Calculated properties

MgO (magnesia), N_O-N_O associate, charge +1, spin 1/2, about D2h symmetry, nucleus: Mg with 5 O at 2.07 to 2.12 Å and 1 N at 2.25 Å, 2.25 Å from the atom with the most spin, mean of 4 alike by DFT-HSE06 (remark: this charge is never the stable one) -> ²⁵Mg nuclear quadrupole coupling constant 3.63 MHz, electric field gradient asymmetry parameter 0.24, spin-up minus spin-down electron count in the atom's Voronoi cell 0.027 electrons, s-orbital spin population in the atom's PAW sphere 0.003 electrons, N_p↑ − N_p↓ in the atom's PAW sphere 0.005 electrons, d-orbital spin population in the atom's PAW sphere 0.002 electrons